DFT results

crystal; case; theory; theoretical E_gap at the surface [eV]
2H β-CuSCN(10-10) surface; CuSCN termination above CuSCN; r2SCAN; 2.17